Calculated properties

Q: What does r²SCAN+rVV10 give for trigonal Al2Pb5Te8 (P-3m1)?
A: The V/N is 34.1 Å³ per atom.

Task: estimate the r²SCAN+rVV10 result for monoclinic ThTe3 (thorium tritelluride) (P21/m).
Answer: V/N 35.7 Å³ per atom